Calculations on a substrate-free layer, 1.3 nm thick, parallel to the (0001) plane of TaN (tantalum mononitride) (P-6m2) (9-layer slab, Ta-terminated on both sides) with RPBE on rescaled r2SCAN geometries (remark: this method missed its lab check on elements' work functions) yield a workfunction ϕ of 4.95 eV.